formula & symmetry & case & theory & remark & result & observed \\
\hline
BaGeO3 & P212121 & (001) surface, 6.4 Å film & LAK & - & computed band gap 4.2 eV & - \\
ferroelectric LiNbO$_3$ & R3c & - & GLLB-SC & - & computed band gap 6.0 eV & optical gap = 3.7 eV (single crystal) \\
corundum-type In$_2$S$_3$ & - & neutral vacancy on the S sublattice, cell size N$_{atoms}$ = 30 & DFT (PBEsol) & doubtful & computed widest gap near the Fermi level 0.699 eV; computed gap between filled and empty levels 0.699 eV & undoped In2S3 (β, I41/amd): band gap = 2.1 eV (indirect) \\
TiTaC$_2$ (titanium tantalum carbide) & P4/mmm & Hf-on-Ti substitution, 1 in every 8 substituted & r2SCAN meta-GGA & - & density of states within about 0.4 eV of the Fermi level 0.278 states/eV per atom & - \\
CaAl2Si2 & P-3m1 & (11-20) surface, 8.3 Å film & DFT (PBE) & - & mean distance to the nearest neighbour 2.582 Å; distance between the film's outermost nuclei 6.570 Å; shortest distance between two atoms 2.454 Å & - \\
FeNi$_6$ intermetallic & C2/m & (100) surface, 8.2 Å thick layer & DFT (PBEsol) & - & density of states within about 0.2 eV of the Fermi level 1.370 states/eV per atom; spin polarisation near the Fermi level -74.57 %; largest spin moment on one atom 2.752 μB & - \\
Zr$_3$SSe$_5$ & Cm & - & PBE+D3(BJ) & - & formation energy -1.4 eV/atom & - \\
scheelite-type PbMoO$_4$ & - & (001) surface, 9.2 Å thick layer & r²SCAN+rVV10 & - & electron affinity 4.4 eV & - \\
HfSiZrTiO8 & Pmm2 & - & DFT (PBE) & - & hole mass (harmonic mean over directions) 2.234 m_e & - \\
tetragonal LaC$_2$ & - & - & r2SCAN meta-GGA & - & density of states within about 0.4 eV of the Fermi level 0.306 states/eV per atom & - \\
InGaN2 & R3m & neutral N vacancy (next to 3 Ga and 1 In), 28-atom cell, from the pure elements & DFT (PBE) & - & formation energy 2.1 eV & - \\
ordered Sn$_{0.25}$Si$_{0.75}$C & P$\bar{4}$3m & neutral Sn-on-Si antisite defect, cell size N$_{atoms}$ = 64 & r²SCAN+D3(BJ) & - & computed widest gap near the Fermi level 1.951 eV; computed gap between filled and empty levels 1.951 eV & - \\
HfTa2C3 & P-3m1 & P substituting for C (site 2 of 3), 5.56% P & DFT-LDA & - & density of states within about 0.4 eV of the Fermi level 0.285 states/eV per atom & - \\
CdI2-type FeBr2 & P-3m1 & sheet, 2 layers & rev-vdW-DF2 & - & mean distance to the nearest neighbour 2.602 Å; height between the outermost atoms 9.242 Å; mean spacing of the layers 6.223 Å & - \\
FeSe (iron selenide) & P6$_3$/mmc & (11$\bar{2}$0) surface, 7.4 Å thick layer & r2SCAN meta-GGA & doubtful: it includes the strain energy of another functional's geometry & surface energy 0.3 J/m2 & - \\
ordered Zr$_{0.5}$Ti$_{0.5}$Te$_{0.75}$Se$_{1.25}$ & - & isolated sheet & PET-OMat-S (machine-learned potential) & - & formation energy -1.0 eV/atom & - \\
Mo$_6$PtAl intermetallic & Pm$\bar{3}$ & neutral vacancy on the Pt sublattice, relative to the pure elements, supercell of 32 atoms & DFT (PBE) & doubtful: it includes the strain energy of another functional's geometry & formation energy 4.0 eV & - \\
akimotoite (MgSiO$_3$) & R$\bar{3}$ & Bi-on-Mg substitution, 1 in every 8 substituted & PBE+D3 & - & net spin moment of the cell 1 μB; largest spin moment on one atom 0.506 μB & - \\
Ta$_2$MoSiN$_2$ & Amm2 & - & revTPSS & - & computed band gap 0.0 eV & - \\
PbBrI & P3m1 & - & SCAN & doubtful: it includes the strain energy of another functional's geometry & formation energy -1.0 eV/atom & - \\
ordered GaAs$_{0.5}$Sb$_{0.5}$ & P3m1 & neutral interstitial As, cell size N$_{atoms}$ = 36 & r2SCAN meta-GGA & doubtful: the moment doesn't fit the electron count, so bands are partly filled on this k-mesh & net spin moment of the cell 0.542 μB; largest spin moment on one atom 0.093 μB & - \\
rutile-type ZrO$_2$ & - & (100) surface, 9.8 Å thick layer & r2SCAN meta-GGA & - & ionization energy 7.9 eV & - \\
ordered Sc$_{0.5}$In$_{0.5}$N & Pmmn & - & DFT-LDA & - & mean electron effective mass 0.72 m_e & - \\
rhombohedral GeSe & R3m & isolated sheet, 3L & rev-vdW-DF2 & - & cleavage energy 0.9 J/m2 & - \\